compound; symmetry; system; theory; remark; surface energy [J/m²]
TiSi2C3; P3m1; (11-20) surface, 7.8 Å film; vdW-DF3-opt1; doubtful: it includes the strain energy of another functional's geometry; 2.5